Hf2AsTe2 (R-3m, #166) was studied in derived from Eliashberg theory (on r2SCAN's linear response, with PBEsol's spin-orbit correction), where its thermodynamic critical field at 0 K equals 1 mT.
Within derived from Eliashberg theory (on r2SCAN's linear response, with PBEsol's spin-orbit correction), LaAg2Sb2 (Cmcm) is found to have a thermodynamic critical field at 0 K of 5 mT.